Simulation summary

formula & space group & system & theory & remark & result & observed \\
\hline
CdI2-type SnSe$_2$ & - & iodine replacing selenium, 1 out of 18 & PBE+D3(BJ) & doubtful & ΔE$_{sub}$ -0.28 eV & - \\
WZrSe$_4$ & - & free-standing 2D crystal & PET-OMat-S (machine-learned potential) & - & average in-plane Young's modulus Y$_{2D}$ 63.55 N/m & - \\
MnCoSi & Pnma & (100) surface, 8.4 Å film & DFT (LDA) & - & DOS near E$_F$ (about ±0.2 eV) 0.933 states/eV per atom; DOS spin polarization near E$_F$ -30.08 %; maximum local spin moment 3.216 Bohr magnetons & - \\
Pd4Ag5Sn3 & P3m1 & - & DFT (LDA) & doubtful: it includes the strain energy of another functional's geometry & formation enthalpy -0.22 eV per atom & - \\
(10-11)-oriented ilmenite TiFeO$_3$ surface & - & film thickness 8.3 Å & HSEsol & - & maximum local spin moment 3.410 Bohr magnetons & - \\
rhombohedral BiSbSe$_2$Te & R3m & - & PBE+D3(BJ) & - & c$_{13}$ 26.32 GPa; c$_{33}$ 47.81 GPa; c$_{44}$ 33.16 GPa & - \\
rhombohedral ordered Ge$_{0.3}$Si$_{0.7}$ & R3m & arsenic replacing germanium (site 2 of 3), 1 out of 9 & PET-OMat-S (machine-learned potential) & - & ΔE$_{sub}$ 0.31 eV & - \\
Sc2AlInN4 & Cmmm & - & DFT-PBE & - & incompressibility 193 GPa & - \\
cubic VFeBi & F-43m & tantalum replacing vanadium, 1 out of 8 & DFT-PBEsol & - & calculated largest spacing between adjacent energy levels near the Fermi level 0.285 eV; calculated E$_{LUMO}$ − E$_{HOMO}$ 0.285 eV & - \\
monoclinic IrPtGeSi & Pm & zinc replacing platinum (10-fold site), 25% Zn-doped, at a (001) biaxial strain of -1.5% (ordered structure's axes) & DFT-PBE & - & DOS near E$_F$ (about ±0.4 eV) 0.284 states/eV per atom & - \\
β-Ga$_2$O$_3$ & - & - & PBE+D3(BJ) & - & calculated minimum direct band gap 1.932 eV & smallest direct gap 4.76 eV (β, monoclinic) \\
(1 1 0)-oriented cubic VFeSb surface & - & film thickness 8.2 Å & DFT (LDA) & - & maximum local spin moment 0.390 Bohr magnetons & - \\
Nb6CN2 & P312 & - & DFT (LDA) & - & DOS near E$_F$ (about ±0.4 eV) 0.363 states/eV per atom & - \\
(1 1 0)-oriented zinc-blende Si$_{0.5}$Sn$_{0.5}$ surface & - & 4.3 Å slab, dangling bonds saturated with H & HSE06@PBE & - & calculated bandgap 2.55 eV & - \\
cubic Na$_3$Bi & - & neutral bismuth monovacancy, 32 atoms per supercell & DFT-r2SCAN & - & mean outward relaxation of the nearest neighbours around the defect -0.050 Å; largest host-atom relaxation distance 0.216 Å & - \\
rhombohedral TaNb$_2$N$_3$ & R32 & - & r2SCAN+D3(BJ)-ATM+SOC & - & formation enthalpy -1.38 eV per atom & - \\
(0 0 1)-oriented cubic ZrB$_{12}$ surface & Fm-3m & film thickness 7.4 Å & DFT-PBEsol & - & work function 5.40 eV & - \\
rhombohedral BaTiO$_3$ & R3m & tantalum replacing titanium, 1 out of 7 & DFT-PBEsol & doubtful: it includes the strain energy of another functional's geometry & ΔE$_{sub}$ 0.38 eV & - \\
monoclinic MgSn$_2$GeO$_4$ & Pm & - & rVV10 & - & average interlayer spacing 4.787 Å & - \\
O3-type NaCrS2 & R-3m & I substituting for S, 1 in 14 & AM05 & - & net magnetic moment of the simulation cell (spin only) 22 Bohr magnetons; maximum local spin moment 3.291 Bohr magnetons & - \\
WMo3S8 & Pmm2 & neutral S vacancy (site 1 of 4), 24-atom cell, from the pure elements & DFT (LDA) & doubtful: it includes the strain energy of another functional's geometry & formation energy 3.45 eV & - \\
Zr3VN4 & P4/mmm & Mo substituting for V, 1 in 4 & DFT-PBE & doubtful & net magnetic moment of the simulation cell (spin only) 1.938 Bohr magnetons & - \\
(0 0 1)-oriented tetragonal TaNb$_2$C$_3$ surface & I4/mmm & film thickness 13.4 Å & SCAN & - & work function 3.57 eV & - \\
rhombohedral Zn$_3$CS & R32 & neutral sulfur monovacancy, 30 atoms per supercell & DFT-PBE & - & mean outward relaxation of the nearest neighbours around the defect -0.293 Å; largest host-atom relaxation distance 0.328 Å & - \\